| Formula | Space group | Functional | Energy by which the lowest direct gap exceeds the band gap with the DD-r2SCANH functional [eV] |
|---|---|---|---|
| LiGeI3 | P3m1 | DD-r2SCANH with spin-orbit coupling | 0.00 |
| Ba1 O3 Sb1 | Fm-3m, cubic | DD-r2SCANH with spin-orbit coupling | 1.21 |
| Be1 Ca1 O2 | Pna21, orthorhombic | DD-r2SCANH | 0.00 |
| HgAu2S2 | C2/m | DD-r2SCANH with spin-orbit coupling | 0.26 |
| Ba3 Ge2 O4 Te3 | R3m, rhombohedral | DD-r2SCANH with spin-orbit coupling | 0.00 |
| Ne1 O4 Rb2 Sr1 | I-42d, tetragonal | DD-r2SCANH with spin-orbit coupling | 0.13 |
| Y(OH)F2·H2O | Pnma, orthorhombic | DD-r2SCANH with spin-orbit coupling | 0.02 |
| Cu1 Lu3 S7 Si1 | P63, hexagonal | DD-r2SCANH with spin-orbit coupling | 0.00 |
| Ca1 Lu2 O4 | Pnma, orthorhombic | DD-r2SCANH with spin-orbit coupling | 0.00 |
| defect chalcopyrite cadmium indium telluride | I-4, tetragonal | DD-r2SCANH with spin-orbit coupling | 0.00 |
| Ba1 Cs2 F6 Sn1 | R3, rhombohedral | DD-r2SCANH with spin-orbit coupling | 0.17 |
| Pb2Ac2O7 | Fd-3m | DD-r2SCANH with spin-orbit coupling | 0.00 |